Compound  Space group  Case  Method  Result  expt.
tetragonal LaOPZn  P4/nmm  -  DFT-HSE06  calculated minimum direct energy gap 1.48 eV; volumetric mass density 5.74 g/cm^3; E_hull (compound itself excluded from the hull) -102 meV/atom  band gap = 1.5 eV (approximate)
orthorhombic Ca4Si7Zn  Fmm2  -  r2SCAN with the coupling to phonons  Sommerfeld coefficient γ (r2SCAN, SOC-corrected where applicable) 19.81 mJ/(mol K²)  -
rhombohedral Ca3O6W  R3  -  r2SCAN+U  shear modulus 58 GPa; Young's modulus 151 GPa  -
cubic Cu3TaTe4  P-43m  temperature: 300, bands: hse06, carriers: holes, doping: 19  r2SCAN's bands fitted to HSE06's (with spin-orbit coupling)  band-gap energy of the bands employed, from HSE06 with spin-orbit coupling (SOC) 1.58 eV  -
trigonal Br9Rb3Sb2  P-3c1  -  DFT-HSE06  calculated minimum direct energy gap 2.55 eV  Br9Rb3Sb2 (P-3m1): optical gap = 2.48 eV
monoclinic LiO3V  P21/c  -  DFT-r2SCAN  volume per atom 12 Å³/atom  -
triclinic Hf2O16Ta2ZnZr3(1-10) slab  P-1  -  DFT-r2SCAN  surface energy γ 1.4 J m⁻²  -
monoclinic Cl2NiO6  P21  -  r2SCAN+U  calculated electronic band gap 3.8 eV  -
monoclinic BiHf2NdO7  Cc  -  DFT-r2SCAN  volume per atom 14 Å³/atom  -
trigonal InSbSe  P3m1  -  r2SCAN+rVV10  volume per atom 31 Å³/atom  -
hexagonal InPSSi  P63mc  -  r2SCAN+rVV10  volume per atom 23 Å³/atom  -
rhombohedral B2OS2  R3m  temperature: 300  Boltzmann equation in r2SCAN+rVV10  average κ_L at room temperature (BTE, r2SCAN) 46.40 W/(m K); mean phonon Γ/ω (r2SCAN+vdW, 300 K) 1.1 %; coherence fraction κ_C/(κ_P + κ_C) at room temperature from r2SCAN BTE calculations 0.00 %  -